{"formula": "LaIr₂SiGe", "sg": "I2₁2₁2₁", "xc": "PBEsol", "volume [A^3/atom]": 18}
{"formula": "KYTe₄", "sg": "P4/nbm", "xc": "r2SCAN", "formation energy [eV atom⁻¹]": -1.1}
{"formula": "TiNb₃C₂As₂", "sg": "P3m1", "case": "silver incorporated on the titanium sublattice (Ag_Ti), sublattice concentration 1/4", "xc": "EV93", "density of states within about 0.4 eV of the Fermi energy [states/eV per atom]": 0.333}
{"formula": "Zr3PtNi2Zn3", "sg": "P31m", "case": "neutral Zr-on-Ni antisite, 27-atom cell", "xc": "PBEsol", "density of states within about 0.4 eV of the Fermi energy [states/eV per atom]": 0.697}
{"formula": "L12 MnNi₃", "sg": "Pm3̄m", "case": "gallium incorporated on the nickel sublattice (Ga_Ni), sublattice concentration 1/24", "xc": "PBEsol", "remark": "doubtful", "total spin magnetic moment of the cell [μ_B]": 35.54}
{"formula": "D019 WIr₃", "sg": "P6₃/mmc", "case": "(101̄0) facet, 19.0 Å slab", "xc": "r2SCAN", "average distance from each atom to its closest neighbor [Å]": 2.688, "separation of the film's two opposite outermost atomic planes [Å]": 17.26, "minimum distance between any two atoms [Å]": 2.642}
{"formula": "Mn₅Ga₆", "sg": "Immm", "case": "(001) facet, 5.9 Å slab", "xc": "r2SCAN", "density of states within about 0.2 eV of the Fermi energy [states/eV per atom]": 0.528, "maximum atom-resolved spin moment [μ_B]": 3.997}
{"formula": "β1-Cu₃Al", "case": "gallium incorporated on the aluminum sublattice (Ga_Al), sublattice concentration 1/8", "xc": "PET-OMAD-S (machine-learned potential)", "substitution energy [eV]": 0.3}